| Formula | Space group | Case | Functional | Remark | Density of electronic states g(E) within roughly 0.2 eV on either side of the Fermi level [states/eV per atom] |
|---|---|---|---|---|---|
| PTaC₂ | R3m | (112̄0) slab, 12.1 Å thick layer | PBEsol | doubtful: the cells may differ in a second way, such as a distortion that only some of them made, so their differences needn't come from the stated change | 0.486 |
| Mo2N | P63/mmc | - | PBE | - | 0.823 |